First-principles data

When a (100) slab of Mg6AuZn in I4/mmm, No. 139 (11.4 Å thick film) is calculated with r2SCAN meta-GGA, the density of states N(E) averaged over approximately EF ± 0.2 eV is 0.389 states/eV per atom.

When Ag2TcBr6 in R-3, No. 148 is calculated with MS-B86bl, the density of states N(E) averaged over approximately EF ± 0.2 eV is 1.056 states/eV per atom.

We ran r²SCAN+rVV10 on a (100) slab of MoCo3 in Pmmn, No. 59 (6.0 Å thick film) (remark: doubtful) and found that its density of states N(E) averaged over approximately EF ± 0.2 eV is 0.906 states/eV per atom, its spin polarisation near the Fermi level is -18.52 % and its highest spin moment of any atom is 1.459 μB.

We ran GGA-PBEsol on the (010) surface of Co6Al5Ge in Cmmm (12.0 Å film) and found that its density of states N(E) averaged over approximately EF ± 0.2 eV is 0.528 states/eV per atom and its highest spin moment of any atom is 0.000 μB.

When a (100) slab of ZrPd2Cu in I4/mmm, No. 139 (3.9 Å thick film) is calculated with GGA-PBEsol (remark: doubtful), the density of states N(E) averaged over approximately EF ± 0.2 eV is 1.076 states/eV per atom.

When a (0001)-oriented slab of Au3Cu (film thickness ca. 12 Å, {0001} surface in the underlying hexagonal setting, Zn substitution at the outermost Au positions) is calculated with vdW-DF3-opt2 (remark: doubtful), the density of states N(E) averaged over approximately EF ± 0.2 eV is 0.351 states/eV per atom.

We ran rev-vdW-DF2 on Ti2NbC in C2/m and found that its density of states N(E) averaged over approximately EF ± 0.2 eV is 0.884 states/eV per atom and its mean magnitude of the group velocity on the Fermi surface is 2.973 10⁵ m/s.

When a (100) slab of HfNi2B2 in I4/mmm, No. 139 (10.2 Å thick film) is calculated with HSE06 hybrid DFT, the density of states N(E) averaged over approximately EF ± 0.2 eV is 0.513 states/eV per atom.

We ran HSE06 hybrid DFT on AgCuGa4 in P4/mmm and found that its density of states N(E) averaged over approximately EF ± 0.2 eV is 0.245 states/eV per atom.

We ran GGA-PBEsol on Y6MoSb2 in P-62m, No. 189 and found that its density of states N(E) averaged over approximately EF ± 0.2 eV is 0.785 states/eV per atom.

We ran DFT-LDA on the (100) surface of MoP2 in Cmc21 (9.4 Å film) and found that its density of states N(E) averaged over approximately EF ± 0.2 eV is 0.657 states/eV per atom.

When a (100) slab of TaRhNiZn in I-4m2, No. 119 (3.9 Å thick film) is calculated with WC, the density of states N(E) averaged over approximately EF ± 0.2 eV is 0.616 states/eV per atom.

We ran r²SCAN+SOC on the (010) surface of HfPdSb in Pnma (10.9 Å film) and found that its density of states N(E) averaged over approximately EF ± 0.2 eV is 0.526 states/eV per atom.

When a (001) slab of MgPd2As in Cmcm, No. 63 (7.2 Å thick film) is calculated with GGA-PBEsol, the density of states N(E) averaged over approximately EF ± 0.2 eV is 0.608 states/eV per atom.

When a (110) slab of TiNb in I4/mmm, No. 139 (14.7 Å thick film) is calculated with r2SCAN meta-GGA, the density of states N(E) averaged over approximately EF ± 0.2 eV is 1.520 states/eV per atom.

We ran mBEEF on a (110) slab of MoPt2SiGe2 in Pmc21, No. 26 (9.9 Å thick film) and found that its density of states N(E) averaged over approximately EF ± 0.2 eV is 0.409 states/eV per atom.

When a (11-20) slab of ordered Hf0.5Ti0.5N in R-3m, No. 166 (4.6 Å thick film) is calculated with r2SCAN meta-GGA, the density of states N(E) averaged over approximately EF ± 0.2 eV is 0.604 states/eV per atom.

When a (110)-oriented slab of Rh8Pt (approx. thickness: 11 Å, orientation: {100} (parent cubic basis), substitution: Ir for outermost Rh) is calculated with r2SCAN meta-GGA, the density of states N(E) averaged over approximately EF ± 0.2 eV is 1.292 states/eV per atom.

When a (100) slab of SrTiIr in P4/nmm, No. 129 (10.7 Å thick film) is calculated with r2SCAN meta-GGA, the density of states N(E) averaged over approximately EF ± 0.2 eV is 0.998 states/eV per atom.

When W4Pt5Cu in P4/mmm, No. 123 is calculated with r²SCAN+SOC, the density of states N(E) averaged over approximately EF ± 0.2 eV is 0.592 states/eV per atom.

When a (100) slab of Pt5Cu4 in I4/mmm, No. 139 (8.1 Å thick film) is calculated with r²SCAN+D3(BJ)-ATM, the density of states N(E) averaged over approximately EF ± 0.2 eV is 1.031 states/eV per atom.

We ran HSE12 on the (100) surface of LaNiAs2 in P4/nmm (4.0 Å film) and found that its density of states N(E) averaged over approximately EF ± 0.2 eV is 0.246 states/eV per atom.

When a sheet of RhMn3Te8 in R-3m (1 layer) is calculated with DFT-LDA, the density of states N(E) averaged over approximately EF ± 0.2 eV is 0.447 states/eV per atom and the highest spin moment of any atom is 2.789 μB.

We ran optPBE-vdW on a (10-10)-oriented slab of Zr3Ir2PdAl3 (film thickness ~12 Å, plane indexed on the ordered lattice, Ta replacing the outermost Zr atoms) and found that its density of states N(E) averaged over approximately EF ± 0.2 eV is 0.673 states/eV per atom.

When a (110) slab of tetragonal FeSi2 (9.5 Å thick film) is calculated with optB86b-vdW, the density of states N(E) averaged over approximately EF ± 0.2 eV is 0.499 states/eV per atom.

When a (10-10) slab of PtNi3 in R-3m, No. 166 (6.8 Å thick film) is calculated with BEEF-vdW, the density of states N(E) averaged over approximately EF ± 0.2 eV is 1.680 states/eV per atom, the spin polarisation near the Fermi level is -74.73 % and the highest spin moment of any atom is 0.815 μB.

We ran WC on a (110) slab of Nb2Mo2CN3 in P2/m, No. 10 (12.7 Å thick film) and found that its density of states N(E) averaged over approximately EF ± 0.2 eV is 0.510 states/eV per atom.

When DyNi2P2 in I4/mmm, No. 139 is calculated with WC, the density of states N(E) averaged over approximately EF ± 0.2 eV is 3.222 states/eV per atom, the spin polarisation near the Fermi level is -89.67 % and the highest spin moment of any atom is 4.727 μB.

When a (100) slab of Ta3V2C5 in C2/m, No. 12 (8.9 Å thick film) is calculated with HSE06 hybrid DFT, the density of states N(E) averaged over approximately EF ± 0.2 eV is 0.223 states/eV per atom.

When Ta2Te3 in C2/m, No. 12 is calculated with r²SCAN+D3(BJ), the density of states N(E) averaged over approximately EF ± 0.2 eV is 0.336 states/eV per atom.

When Co2AsTe2 in P63/mmc is calculated with rVV10, the density of states N(E) averaged over approximately EF ± 0.2 eV is 0.560 states/eV per atom, the polycrystalline shear modulus in the Voigt-Reuss-Hill approximation is 28.69 GPa, the Hill Young's modulus EH is 74.34 GPa, the elastic stiffness c11 is 131.4 GPa, the elastic stiffness c12 is 61.05 GPa and the elastic stiffness c13 is 38.48 GPa.

We ran GGA-PBEsol on a (001) slab of Sc3Zr2Co2 in C2/m, No. 12 (7.4 Å thick film) and found that its density of states N(E) averaged over approximately EF ± 0.2 eV is 1.302 states/eV per atom.